Simulation summary

According to r²SCAN+U, Cr4Mn5O12 (#2) has an elastic tensor component C45 of 5.0 GPa, an elastic tensor component C46 of 4.2 GPa and an elastic tensor component C56 of -2.5 GPa.
At the r²SCAN+U level, IrO9V3 (#15) shows an elastic tensor component C46 of 3.9 GPa.